DFT results

compound, symmetry, case, functional, energy of filled surface states above the top of the valence band [eV], energy separation of unfilled surface states below the conduction-band bottom [eV], directionally averaged tensile surface stress [N/m]
CaFeF5, P21/c, "(10-4) surface, ending in 2 F over CaFeF", r2SCAN+U, 0.16, 0.11, 0.3